r²SCAN predicts that the Lu–vacancy complex (Lu_{Hf}–v_{O}) in monoclinic HfO2 (charge -1, on the O site with 4 Hf at 2.14 to 2.25 Å, atom: Lu with 6 O at 2.14 to 2.29 Å, part of the defect) (remark: the vacancy's electrons may be shared out unevenly) has a net Bader charge on Lu in the ground state of 2.09 e.